At the r²SCAN level, MgSn₃Te₄ (No. 160) (carriers: holes, per-atom: 0.05) shows a superconducting T_c at 0.05 holes/atom (r2SCAN) of 0.4 K, a r2SCAN superconducting transition temperature from anisotropic theory with 0.05 holes per atom of 0.4 K, an e-ph coupling parameter for 0.05 doped holes per atom using the r²SCAN functional of 0.41 and a logarithmic average frequency of the Eliashberg function α²F(ω) from r2SCAN with 0.05 doped holes per atom of 7.4 meV.
At the r²SCAN level, PbZr₂O₂ (No. 139) shows a superconducting gap variation over the Fermi surface (r2SCAN) of 61 %, a clean-limit coherence length (r2SCAN) of 131 nm, a clean-limit London penetration depth (r2SCAN) of 63 nm, a r2SCAN product λ⟨ω²⟩ of EPC constant and mean square phonon frequency of 339 meV², a r2SCAN logarithmically averaged phonon energy ħω_log of 11.7 meV and a depairing current density J_d of the defect-free crystal of 19 MA/cm².
According to r²SCAN, LiZnInAsP (P3m1) has a V/N of 20.1 Å^3/atom.
According to r2SCAN+rVV10, Cd₄SbPBr₂ (No. 7) has a crystal density of 5.03 g/cm³, a decomposition energy ΔE_d (compound minus competing phases) of 66 meV per atom and a cohesive energy of the solid of 2.23 eV per atom.
At the r²SCAN level, Ba₃Tb₄O₉ (No. 4) (temperature: 300) shows a phonon thermal conductivity along the c axis at 300 K from r2SCAN Boltzmann transport calculations of 1.10 W/(m·K).
At the r²SCAN level, ScIn(BO₃)₂ (No. 148) shows a r2SCAN phonon thermal conductivity in the a direction at 300 K from Boltzmann transport theory of 14.70 W/(m·K), a lattice thermal conductivity along the b axis at 300 K (BTE, r2SCAN) of 14.70 W/(m·K), a phonon thermal conductivity along the c axis at 300 K from r2SCAN Boltzmann transport calculations of 12.61 W/(m·K), a Λ_50 at 300 K (phonon BTE, r2SCAN) of 56.8 nm, a Tr(κ_L)/3 of the isotopically pure material at 300 K (BTE, r2SCAN functional) of 14.17 W/(m·K) and a relative weight of four-phonon processes in the scattering of heat-conducting phonons at 300 K (r2SCAN Boltzmann transport) of 3.8 %.
According to perturbation theory (r2SCAN), LiCu₂TaTe₄ (No. 111) (temperature: 600, bands: hse06, carriers: holes, doping: 19) has a high-frequency dielectric constant used as input to AMSET of 7.0.
According to r2SCAN with the coupling to phonons, Sc₂NbMo₂C₄H (No. 160) (spin-orbit: if heavy) has a Sommerfeld coefficient γ (r2SCAN, SOC-corrected where applicable) of 11.83 mJ/(mol K²).